According to PET-MAD-S 1.6 (machine-learned potential), ordered Ta1.5Nb2.5W3 (space group Amm2) has a transverse speed of sound in a polycrystal of 2.051 km/s and an elastic Debye temperature of 265.7 K.
At the M06-SX level, Li3IrO4 (space group P-1) shows a theoretical gap between filled and empty levels of 2.623 eV and a largest spin moment on one atom of 1.263 μB.
At the rev-vdW-DF2 level, RuY2Ca (110) (space group P4/mmm) (t_film = 12.0 Å) shows a work function of 3.18 eV.
According to r²SCAN, Pd5Ir (11-20) (space group P-6m2) (t_film = 4.1 Å) has a density of states within about 0.2 eV of the Fermi level of 1.706 states/eV per atom.
At the MACE-MPA-0 (machine-learned potential) level, the neutral point defect V(Si) (site 2 of 2) in NpSi3 (space group P4/mmm) (32-atom cell, Np-rich growth conditions) shows a defect formation energy of 0.80 eV.
At the optB88-vdW level, a neutral Pt vacancy (10-fold site) in Pt5InBi (space group P4/mmm) (28-atom cell, from the pure elements) (remark: doubtful: it includes the strain energy of another functional's geometry) shows a defect formation energy of 0.44 eV.
At the r2SCAN+SOC level, a neutral Ru-on-Nb antisite in Nb2RuIr9 (space group P4/mmm) (48-atom cell) shows a density of states within about 0.4 eV of the Fermi level of 0.734 states/eV per atom.
According to GGA-PBEsol, Al3PtCo2 (space group P4/mmm) has an energy of formation of -0.72 eV/atom.
According to r2SCAN+D3(BJ), the point defect Ge(As) (site 4 of 4) in Al4GaPAs4 (space group Cm) (site fraction 1/16) has a theoretical widest gap near the Fermi level of 1.571 eV and a theoretical gap between filled and empty levels of 0.000 eV.
According to r²SCAN, RbCl2F (space group P4/mmm) has a mean electron mass of 0.55 m_e.
At the GGA-PBEsol level, a neutral Y vacancy in BaYPt2P2 (space group P-3m1) (24-atom cell, from the pure elements) shows a defect formation energy of 5.26 eV.
According to BEEF-vdW, Mo4Zr9O3 (space group P6_3/mmc) has an energy of formation of -1.09 eV/atom.